Computed values

AlN(10-10), with one NH2 on each top Al and one H on each top N, band of the N-H stretch of hydrogen-bonded NH bonded to three Al (one mode per cell) at the reacting site after the step N-H* + HfCl4 → N-HfCl3* + HCl, 0.9 nm² cell | r2SCAN+rVV10 (remark: noisy force constants; the product may have lower forms) | Cartesian spring constant between the bonded atoms along the internuclear axis 32.9 eV/Å²
low-density a-InGaZnO$_4$ model with ρ = 5.24 g·cm⁻³, O atom (neighbours Zn at 1.90 Å (which has 4 O), In at 2.08 Å (4 O), In at 2.18 Å (5 O); 2.62 Å from the defect) at interstitial H (charge -1; as H on metal; nearest metals In at 1.9 Å, In at 2.1 Å, Ga at 3.1 Å, Ga at 3.1 Å and Zn at 3.4 Å) | HSE06 ΔSCF on r2SCAN geometries (remark: not checked against measurements; a learned potential made the glass; usually not the lowest form at this charge; without the cell's charged background, about 0.2 eV higher per unit of positive charge) | O 1s binding energy relative to the average for oxygen in the defect-free film -1.09 eV
silicon carbide (SiC) (P6$_3$mc, No. 186), P substituting for C at the (0001) triple Shockley-type stacking fault, (5,3) in Zhdanov notation,, 4H polytype, Zhdanov notation read towards the Si face, charge state +1 | r2SCAN (VASP) | Bader charge of P at the site nearest the fault plane -2.1 e | minimum P–Si separation for the site nearest the fault plane 2.143 Å | distance of the P atom from its nominal position when occupying the site nearest the fault plane 0.02 Å | net atomic charge of P from Bader analysis, far from the fault -2.1 e | d$_{min}$(P–Si) far from the fault 2.143 Å | off-center displacement of P far from the fault 0.03 Å
transition state for gas-phase ligand exchange between TiI4 and Zn(C2H5)2 to give Ti(C2H5)I3 and Zn(C2H5)I, on the singlet surface | ωB97X-D3(BJ) | forming Zn–I bond length 3.07 Å | Mayer bond order of the developing zinc–iodine bond 0.10
*Mo(HF)(NH)F$_5$ → *Mo(NH)F$_5$ + *HF on β-Mo$_2$N(001) (Mo/N-terminated) | harmonic transition-state theory on optB88-vdW//rev-vdW-DF2 (remark: the same calculation in rev-vdW-DF2 missed its lab check on barriers; only an estimate, as no saddle converged) | log10(k$_{rev}$/s⁻¹) at 300 °C, per site at unit coverages 9.7
hafnium oxide (HfO$_2$) (Pca2$_1$, No. 29), F$_{O}$–Si$_{Hf}$ complex, lowest-energy structure taken separately for each charge | HSE06 (remark: not checked against measurements) | lowest principal value of the defect elastic dipole, q = -1, Fermi energy at the valence-band maximum (expansion positive) 8.9 eV | P$_2$ (principal elastic dipole components ordered P$_1$ ≤ P$_2$ ≤ P$_3$, positive = expansive), q = -1, E$_F$ = E$_{VBM}$ 12.4 eV | most positive principal value of the elastic dipole tensor for charge state -1, Fermi level pinned at the VBM (positive for an expansive defect) 18.2 eV
reaction of adsorbed HF with adsorbed O to form adsorbed OH and adsorbed F on tungsten (110) | RPBE//rev-vdW-DF2 (remark: not checked against measurements) | ΔE$_{rxn}$ (species adsorbed separately) -0.15 eV
tetragonal (P42/nmc) ZrO2 with Al on 6.25% of the cation sites, Ce on 3.12% of the cation sites and compensating vacancies on 1.56% of the O sites, stress-free, one quasi-random Zr29Al2CeO63 cell | HSE06 on r2SCAN+rVV10 geometries (remark: not checked against measurements) | calculated electronic band gap (counting any defect levels) 4.0 eV
the reaction Mo(CH2CHCH2)Cp(CO)2* + H* → MoCp(CO)2* + CH3CHCH2* on Mo(110) precovered with 11.4 H per nm², 1.75 nm² cell | r2SCAN+rVV10//rev-vdW-DF2 (remark: the same calculation in rev-vdW-DF2 missed its lab check on clean surfaces' barriers; an adsorbed state may be short-lived; the path may rise further; only an estimate, as no saddle converged) | barrier height from the separately adsorbed reactants 2.53 eV
w-Al$_{0.67}$Sc$_{0.33}$N(0001) capacitor (Pt(111) electrodes, shorted, V = 0), 8 cation planes thick, ordered alloy with zigzag chains of the rarer cation, fcc Pt strained to fit the film, abrupt single-domain model, with 1/3 H added for each outermost cation at its top interface, polarized away from the top interface | r2SCAN+rVV10 (remark: not checked against measurements) | normalized out-of-plane polarization P/P$_{bulk}$ in the middle of the film 102 %
wz-AlN:Zn,Zr with 8.33% Zn and 8.33% Zr as percentages of all cation sites, (0001) growth plane, -1% biaxial strain, disorder represented by a single quasi-random Al$_{40}$Zn$_4$Zr$_4$N$_{48}$ supercell | r2SCAN+rVV10 (remark: not checked against measurements) | clamped static relative permittivity perpendicular to the c axis 8.71 | ε$_{33}$^S (static) 11.40
Mg2Cu3Si (P63/mmc) | RPBE | a-axis lattice constant 5.0837 Å | c lattice constant 7.972 Å [experiment: a = 5, c = 7.87 Å (MgZn2 type (C14))]
α-cristobalite SiO2(101) with 4.9 NH2 per nm², band of the antisymmetric C-H stretch of CH3 bonded to Si (6 modes per cell) at the reacting site after the step N-H* + SiMe3(NMe2) → N-SiMe3* + HNMe2, 1.6 nm² cell | rev-vdW-DF2 (remark: one of several forms of this termination; the product may have lower forms) | mean bond distance of the stretching bonds 1.103 Å
clean GaAs (110) facet, reaction SiH4(g) → SiH3* + H* (dissociative adsorption; SiH3 goes to the As atom and H to the Ga atom) at two top atoms that surface each other across a trough (bare Ga and bare As), 1.35 nm² surface cell | ωB97M-V//r2SCAN+rVV10 (remark: r2SCAN+rVV10 missed its lab check on barriers) | ΔE‡ (from the adsorbed state) 0.66 eV | transition state energy with respect to the isolated reactants 0.27 eV | reverse activation energy 0.55 eV | energetic span δE, max(E$_j$ − E$_i$) with state j after state i 0.66 eV
O_i near the a-Al$_2$O$_3$/a-InGa$_3$Zn$_2$O$_8$ interface, 0.9 Å into the amorphous InGa3Zn2O8 from interface 2, bonded to 1 Al + 1 Ga + 1 O at charge +2, bonded to 1 Ga + 1 In + 1 Zn at charge -2 | TASK (remark: one site in one model; a metastable level in HSE06; the glass itself may hold the carrier; includes a wider rearrangement of the stack; the defect moves or rebonds away from this site; not converged with the cell's size; its depth differs with its charge; the same calculation in HSE06 missed its lab check) | E$_t$ − E$_v$ (0/-1), a-InGa$_3$Zn$_2$O$_8$ 0.44 eV | E$_t$ − E$_v$ (-1/-2), a-InGa$_3$Zn$_2$O$_8$ 0.46 eV
thermal ALD of TiSi2 on Si-terminated C49-TiSi2(021) (axes a < c < b) from TiBr4, then Si2H6, doses: 10 Pa for 2 s then 100 Pa for 10 s, with 5 s purges | a mean-field microkinetic model on rev-vdW-DF2 (worse than guessing on published processes) (remark: this model missed its lab check; some by-products' volatility is assumed) | T$_{low}$ of the atomic layer deposition window, scanned from 50 to 400 °C 250 °C | atomic layer deposition window, upper temperature (scanned 50–400 °C) 400 °C
amorphous mixed oxide of indium, gallium and zinc in the atomic proportions 5:1:6, In atom (bonded to 6 O; 2.72 Å from the defect) at an O vacancy (charge 0; the missing O was bonded to 2 In and 2 Zn; nearest metals In at 1.4 Å, Zn at 2.2 Å, Zn at 2.6 Å, Zn at 2.6 Å and In at 2.7 Å) | r2SCAN (remark: not checked against measurements; a learned potential made the glass; with the core hole its sign may differ) | initial-state chemical shift of the In 1s binding energy from its mean in the defect-free film 0.46 eV | initial-state chemical shift of the In 1s XPS binding energy from the same atom's defect-free value 0.28 eV
PRhZr (Pnma, No. 62), r²SCAN geometry, b < a < c setting | LAK + Boltzmann transport with a constant mean free path (remark: not checked against measurements; its Fermi surface is small, so slight doping could change this greatly) | three-axis average of the transverse orbital MR at a field-mean free path product of 100 T nm 7.3 % | three-axis average of the transverse orbital MR at a field-mean free path product of 1000 T nm 280 % | orbital Δρ/ρ (B ∥ I, three-axis average, Bℓ = 100 T nm) 1.3 % | orbital Δρ/ρ (B ∥ I, three-axis average, Bℓ = 1000 T nm) 16 %
N-transfer step from adsorbed NBN to the Ru(0001) surface, NBN* → BN* + N* | r2SCAN+rVV10//rev-vdW-DF2 (remark: the same calculation in rev-vdW-DF2 missed its lab check) | activation energy (E$_a$) relative to the adsorbed reactant state 1.26 eV
CH$_3$CCH adspecies on the Si termination of TaSi$_2$(10-12) | rev-vdW-DF2 | shortest C-Si distance (adsorbate C, surface Si) 1.86 Å | shortest C-Ta distance (adsorbate C, surface Ta) 2.45 Å | C–H bond length in the adsorbate 1.10 Å | longest C-C bond length in the adsorbate 1.51 Å
gaseous TaF4Cl, name: chlorotetrafluorotantalum | ωB97M-V//ωB97X-D3(BJ) | proportion of Ta 5d character in the extra electron's orbital in the optimised anion structure 69 % | proportion of F 2p character in the extra electron's orbital in the optimised anion structure 14 % | proportion of Cl 3p character in the extra electron's orbital in the optimised anion structure 8 % | fraction of the excess-electron orbital not spanned by the occupied free-atom shells at the anion equilibrium geometry 10 % | rms radius of the added electron's orbital at the anion equilibrium geometry 1.5 Å
bare monoclinic-phase ZrO$_2$ (-111) substrate, surface O atom (bonded to 2 Zr, and to Si of the adsorbate; 0.1 Å above the adsorbate-free surface's top heavy atom) beside reacted SiF4 (split into F3Si (on O and Zr) and F (on Zr)), areal coverage of 0.75 per square nanometer | r2SCAN on r2SCAN+rVV10 geometries (remark: other products may be lower) | ground-state partial charge on O from Bader analysis -1.52 e | Bader charge on O in the core-hole state, including the charge of the hole -0.87 e
XeF2 adsorbed on Si(110), with one H on each top Si atom, coverage 0.80 per nm², intact | ωB97M-V//r2SCAN+rVV10 (remark: not checked against measurements; at best metastable, as a reacted form is lower in r2SCAN+rVV10) | adsorption energy, negative when adsorption is favourable -0.25 eV
amorphous mixed oxide of indium, gallium and zinc in the atomic proportions 1:2:1, Zn atom (bonded to 4 O; 3.78 Å from the defect) at an O vacancy holding one H (charge -1; as H on metal; the missing O was bonded to 1 In, 2 Ga and 1 Zn; nearest metals Ga at 1.6 Å, In at 1.8 Å, Ga at 2.1 Å, Zn at 2.6 Å and Zn at 3.6 Å) | r2SCAN (remark: such values missed their lab check; a learned potential made the glass; metals trap two of the electrons, and in HSE06 such forms are almost never as stable as charge +1) | electric quadrupole interaction constant C_Q(⁶⁷Zn) -22.9 MHz | EFG tensor asymmetry 0.44
Pca21-phase ZrO$_2$ containing Ce on 12.5% of the cation sites, the dopants grouped on adjacent sites, no external stress, supercell composition Zr$_{28}$Ce$_4$O$_{64}$ | r2SCAN | mean strain-clamped static permittivity, electronic plus ionic 28.9 | long-axis (a) static dielectric constant, strain-clamped 23.9 | b-axis static k value at fixed strain 30.4 | ε$_{cc}$(0) at fixed strain, c being the polar axis 32.5
sinoite (disilicon dinitride oxide), B$_{Si}$, lowest-energy structure taken separately for each charge | DD-r2SCAN (remark: not checked against measurements) | lowest principal value of the defect elastic dipole, q = -1, Fermi energy at the valence-band maximum (expansion positive) -6.9 eV | P$_2$ (principal elastic dipole components ordered P$_1$ ≤ P$_2$ ≤ P$_3$, positive = expansive), q = -1, E$_F$ = E$_{VBM}$ -5.7 eV | most positive principal value of the elastic dipole tensor for charge state -1, Fermi level pinned at the VBM (positive for an expansive defect) -5.0 eV
reaction MoO$_2$Br$_2$(g) → MoO$_2$Br(g) + Br(g) | ωB97M-V//ωB97X-D3(BJ) (remark: not checked against measurements) | bond cleavage energy at 0 K 3.39 eV
boron nitride (BN) (F-43m, No. 216), H$_{N}$, q = +1, S = 1/2, n$_{def}$ = 1 × 10²⁰ cm⁻³, no scattering by free electrons or holes | HSE06 (partly with r2SCAN force constants) + T-matrix and Boltzmann transport (remark: the same calculation in r2SCAN missed its lab check on dopants that give free carriers; the defect's scattering is probably a little low; leaves out scattering by the defect's spin or reorientation; from a small supercell, whose images affect the defect strongly) | mean inverse phonon lifetime at 3 THz from defect-induced force-constant changes alone 1.6 ns⁻¹ | mean inverse phonon lifetime at 4 THz from defect-induced force-constant changes alone 9.7 ns⁻¹ | mean inverse phonon lifetime at 6 THz from defect-induced force-constant changes alone 410 ns⁻¹ | mean inverse phonon lifetime at 8 THz from defect-induced force-constant changes alone 47 ns⁻¹ | mean inverse phonon lifetime at 12 THz from defect-induced force-constant changes alone 220 ns⁻¹ | mean inverse phonon lifetime at 16 THz from defect-induced force-constant changes alone 160 ns⁻¹
hcp zinc, cell and coordinates from the r²SCAN meta-GGA | r2SCAN + Boltzmann transport with a constant mean free path (remark: this method missed its lab check; a component's sign depends on the scattering that is assumed) | 295 K ordinary Hall coeff. (low field, B along a, − for electrons, + for holes) 0.509 ×10⁻¹⁰ m³/C | low-field ordinary Hall coeff. (295 K, B ∥ c, n-type negative) 3.50 ×10⁻¹⁰ m³/C | ordinary R$_H$ at 295 K (low-field limit, directional average, negative if electron-like) 1.50 ×10⁻¹⁰ m³/C
gaseous ZrCl2(NH2), name: amidodichlorozirconium | binary-encounter-Bethe (BEB) theory on Hartree-Fock orbitals with an ωB97M-V threshold (remark: not checked against measurements; Hartree-Fock's electronic state may differ from DFT's) | peak electron-impact total ionization cross section (TICS) 13.0 Å² | position of the maximum in the electron ionisation cross-section 71 eV
F atom transfer from adsorbed SiCl$_3$F to the Si-terminated NbSi$_2$(10-12) surface, leaving SiCl$_3$* | harmonic transition-state theory on optB88-vdW//rev-vdW-DF2 (remark: the same calculation in rev-vdW-DF2 missed its lab check on barriers; the saddle is mainly another motion than the bond's breaking) | log₁₀ of the forward rate constant k$_f$ (s⁻¹) at 200 °C 5.3 | log₁₀ of the forward rate constant k$_f$ (s⁻¹) at 300 °C 6.5 | log₁₀ of the forward rate constant k$_f$ (s⁻¹) at 400 °C 7.3 | log10(k$_{rev}$/s⁻¹) at 300 °C, per site at unit coverages 2.8 | log10 of the reaction probability per gas-surface collision at 300 °C -5.6
gaseous ReO3Cl, name: chlorotrioxorhenium | r2SCAN-D4//ωB97X-D3(BJ) (remark: not checked against measurements) | vertical ionisation energy (VIE) 11.96 eV | IP_ad 11.75 eV | vertical electron affinity (VEA) 1.28 eV | adiabatic electron affinity 1.76 eV | negative-ion vertical detachment energy 2.35 eV